{"formula": "InRuY2", "sg": "P4/mmm", "xc": "DFT (r2SCAN)", "5p-projected electron count per In site in the occupied bands": 2.2, "indium 5p band centre (filled states only, Fermi level at zero) [eV]": -2.01}
{"formula": "Pd2MgLaP2", "sg": "P-3m1", "xc": "DFT (r2SCAN)", "volume-normalized absorption cross section of a small nanosphere in water (400–700 nm) [μm²/μm³]": 16, "volume-normalized absorption cross section of a small nanosphere in water (700–1350 nm) [μm²/μm³]": 12}
{"formula": "NiNbTa", "sg": "Fddd", "xc": "DFT (r2SCAN)", "Ta 5d PDOS at EF (states/eV/Ta atom)": 1.16, "Nb 4d PDOS at EF (states/eV/Nb atom)": 1.18, "Ni 3d PDOS at EF (states/eV/Ni atom)": 0.57}
{"formula": "In2PtNi3Y2", "sg": "P3m1", "xc": "DFT (r2SCAN)", "dNN(Ni–In) [Å]": 2.64, "dNN(Pt–In) [Å]": 2.72, "dNN(Y–Ni) [Å]": 2.78}
{"formula": "LaIr2GaP", "sg": "P4/nmm", "xc": "DFT (r2SCAN)", "average interband ε₂ between 800 and 2500 nm": 28}
{"formula": "TiBr3", "sg": "P-1", "xc": "r2SCAN+U+rVV10", "B/G": 1.62, "P-wave velocity VP [km s⁻¹]": 2.75, "transverse speed of sound [km s⁻¹]": 1.60, "mean sound velocity vm [km s⁻¹]": 1.77, "θD [K]": 173, "minimum lattice thermal conductivity [W/(m·K)]": 0.35}
{"formula": "Zn3Ni12Nb", "sg": "P4/mmm", "xc": "DFT (r2SCAN)", "dNN(Ni–Zn) [Å]": 2.48, "NN Ni–Ni separation [Å]": 2.49, "dNN(Nb–Ni) [Å]": 2.53}
{"formula": "Ga5Pt2Sr5", "sg": "C2/m", "xc": "DFT (r2SCAN)", "ρλ along the worst axis [×10⁻¹⁶ Ω m²]": 30.0}
{"formula": "NpCuPb2S5", "sg": "Cmc21", "xc": "DFT (r2SCAN)", "cell volume per atom [Å³/atom]": 23.6}
{"formula": "Ga5RuZr", "sg": "P4/mmm", "xc": "DFT (r2SCAN)", "cell volume per atom [Å³/atom]": 16.9}
{"formula": "ZnSr3O4", "sg": "Cmmm", "xc": "DFT (r2SCAN)", "average net Bader charge per Sr atom [e]": 1.53, "average net Bader charge per Zn atom [e]": 1.18, "average net Bader charge per O atom [e]": -1.44}
{"formula": "Ir3NiMg2Ge4", "sg": "P-4m2", "xc": "DFT (r2SCAN)", "formation energy from the elements [eV/atom]": -0.34}